compound & system & functional & result \\
\hline
gaseous [In(OtBu)3]2 & - & PBE0-D3(BJ) & shortest In-O distance, centre to ligand 1.991 Å; largest In-O separation between central In and a ligand O 2.132 Å; intrinsic atomic orbital (IAO) charge of the central In atom 1.25 e; QTAIM atomic charge q(In) at the central atom 1.90 e; interatomic distance between the two central atoms 3.312 Å \\
gaseous In(O2CH)2⁻ & singlet, anion of: bis(formato)indium & ωB97X-D3(BJ) & minimum In–O distance between central atom and ligand 2.333 Å; longest In–O distance from the central atom to a ligand 2.693 Å; smallest angle between two In–O bonds at the same In atom 52 degrees; ∠(O–In–O)_max 120 degrees \\
gaseous In(OiPr)3⁺ & doublet, cation of: triisopropoxoindium & ωB97X-D3(BJ) & minimum In–O distance between central atom and ligand 1.926 Å; longest In–O distance from the central atom to a ligand 2.229 Å; smallest angle between two In–O bonds at the same In atom 94 degrees; ∠(O–In–O)_max 171 degrees \\
gaseous InO(OH) & name: hydroxooxoindium & ωB97X-D3(BJ) & minimum In–O distance between central atom and ligand 1.821 Å; longest In–O distance from the central atom to a ligand 1.936 Å; O–In–O angle 177 degrees \\
gaseous In(hfac)3 & hfac: hexafluoroacetylacetonato & PBE0-D3(BJ) & shortest In-O distance, centre to ligand 2.135 Å; largest In-O separation between central In and a ligand O 2.138 Å; intrinsic atomic orbital (IAO) charge of the central In atom 1.39 e; QTAIM atomic charge q(In) at the central atom 2.11 e \\